Simulation summary

r²SCAN gives MoPd5Pt2 [Pbam, No. 55] a reflectance (450 nm) of 70 %, a reflectance (550 nm) of 73 %, a reflectance (633 nm) of 74 % and a reflectance (650 nm) of 75 %.

r²SCAN gives Pd6GaGe [I-42m, No. 121] a reflectance (450 nm) of 55 %, a reflectance (550 nm) of 61 %, a reflectance (633 nm) of 61 % and a reflectance (650 nm) of 62 %.

r²SCAN predicts that LaPdPtGa2 [P4/nmm, No. 129] has a reflectance (450 nm) of 45 %, a reflectance (550 nm) of 53 %, a reflectance (633 nm) of 62 % and a reflectance (650 nm) of 63 %.

r²SCAN gives Ni2PdB [Cmcm, No. 63] a reflectance (450 nm) of 51 %, a reflectance (550 nm) of 61 %, a reflectance (633 nm) of 64 % and a reflectance (650 nm) of 65 %.

r²SCAN gives Y2RuRh [Fm-3m] a reflectance (450 nm) of 35 %, a reflectance (550 nm) of 39 %, a reflectance (633 nm) of 53 % and a reflectance (650 nm) of 56 %.

r²SCAN predicts that La5Au4Zn [P4/mmm, No. 123] has a reflectance (450 nm) of 53 %, a reflectance (550 nm) of 67 %, a reflectance (633 nm) of 60 % and a reflectance (650 nm) of 59 %.

r²SCAN predicts that La3Ta2As2N4 [I4/mmm, No. 139] has a reflectance (450 nm) of 37 %, a reflectance (550 nm) of 39 %, a reflectance (633 nm) of 42 % and a reflectance (650 nm) of 43 %.

r²SCAN gives Ti3Ta2Ge3 [P63/mcm] a reflectance (450 nm) of 45 %, a reflectance (550 nm) of 51 %, a reflectance (633 nm) of 54 % and a reflectance (650 nm) of 55 %.

r²SCAN predicts that LaCr2C2 [I4/mmm, No. 139] has a reflectance (450 nm) of 38 %, a reflectance (550 nm) of 48 %, a reflectance (633 nm) of 58 % and a reflectance (650 nm) of 58 %.

r²SCAN predicts that Ca2Zn15Al2 [R-3m] has a reflectance (450 nm) of 74 %, a reflectance (550 nm) of 72 %, a reflectance (633 nm) of 68 % and a reflectance (650 nm) of 67 %.

r²SCAN gives HfPd3Al2 [P-3m1, No. 164] a reflectance (450 nm) of 37 %, a reflectance (550 nm) of 48 %, a reflectance (633 nm) of 50 % and a reflectance (650 nm) of 51 %.

r²SCAN gives LaAg3Ga2 [Cmmm, No. 65] a reflectance (450 nm) of 53 %, a reflectance (550 nm) of 60 %, a reflectance (633 nm) of 59 % and a reflectance (650 nm) of 60 %.

r²SCAN gives Ba2Pd6PtSi [C2/m] a reflectance (450 nm) of 52 %, a reflectance (550 nm) of 53 %, a reflectance (633 nm) of 52 % and a reflectance (650 nm) of 52 %.

r²SCAN gives Mg3Ag2Zn [Cmmm] a reflectance (450 nm) of 85 %, a reflectance (550 nm) of 83 %, a reflectance (633 nm) of 82 % and a reflectance (650 nm) of 81 %.

r²SCAN predicts that Ca3InAs2N [Immm, No. 71] has a reflectance (450 nm) of 41 %, a reflectance (550 nm) of 32 %, a reflectance (633 nm) of 30 % and a reflectance (650 nm) of 30 %.

r²SCAN gives BaPd5P3 [Cmcm, No. 63] a reflectance (450 nm) of 45 %, a reflectance (550 nm) of 54 %, a reflectance (633 nm) of 52 % and a reflectance (650 nm) of 52 %.